Computed values

Formula  Space group  Theory  Formation energy per atom [eV per atom]
ordered YAs₀.₇₅Sb₀.₂₅  Cmmm, no. 65  GGA-PBEsol  -1.48